First-principles data

CaTiF5 (No. 15); DFT-PBE; formation energy: -3.58 eV/atom
MnNb4N5 (No. 166), species: N2, start: crystal; DFT-r2SCAN (remark: the crystal is unstable); average energy required to remove all N2: 4.72 eV per molecule
CsPbBr3 (Cmcm); r²SCAN+rVV10; magnetic moment: 0.00 μ_B/atom
KYBe4N4 (P4/nbm); DFT-HSE06; calculated minimum vertical gap between the valence and conduction bands: 3.47 eV
Sb2Te3 (Cmcm); rev-vdW-DF2; formation energy: 0.02 eV/atom; vs observed: Sb2Te3 (rhombohedral, R-3m): formation enthalpy -56.5 kJ/mol, or -0.117 eV/atom (298 K)
RbNaMn2P2 (No. 129), transition: Néel; r²SCAN fit to orders, Monte Carlo; T_N (fit to magnetic configurations): 591 K
CuCr2O4 (No. 227); DFT-PBE; formation energy: -1.60 eV/atom; vs observed: CuCr2O4 (tetragonal, I41/amd): formation enthalpy -1293.3 kJ/mol (298 K)
K3Mn4F13 (No. 139); DFT-r2SCAN; cell volume per atom: 13.3 Å³ per atom